First-principles data

formula; system; functional; remark; potential energy referenced to the undisturbed surface and a distant projectile [eV]
Br-terminated Si(100)-(2×1) (one Br per dimer atom); one impact of a neutral 25 eV Xe atom, incident along the normal, aimed at a point 0.1 Å from the highest Si atom, on a line that passes 0.77 Å from Br 2.1 Å above the top and 0.10 Å from Si at the top, slab at 0 K, at the moment of the greatest force on the projectile; r2SCAN+rVV10 on r2SCAN geometries; "not checked against measurements; one trajectory, not a mean"; 9.67
non-crystalline SiO2 with Si-CH3 groups at 4.1 per nm²; one impact of a neutral 35 eV Ar atom, incident along the normal, aimed at a point 0.1 Å from the middle of the widest gap between the top atoms, on a line that passes 1.83 Å from O 1.7 Å below the top and 1.53 Å from O 2.5 Å below the top, slab at 0 K, at the moment of the greatest force on the projectile; RPBE on r2SCAN geometries; "not checked against measurements; one trajectory, not a mean; a learned potential made the glass"; 16.31
bare Cu(100) surface; one impact of a neutral 25 eV Ar atom, incident along the normal, on a line that passes 0.95 Å from Cu at the top and 1.75 Å from Cu at the top, slab at 0 K, at the moment of the greatest force on the projectile; RPBE on r2SCAN geometries; "not checked against measurements; one trajectory, not a mean"; 13.10
free sheet of graphene; one impact of a neutral 5 eV Cl atom, incident along the normal, on a line that passes 1.10 Å from C at the top and 1.11 Å from C at the top, slab at 0 K, at the moment of the greatest force on the projectile; PBEsol on r2SCAN geometries; "not checked against measurements; one trajectory, not a mean"; 2.39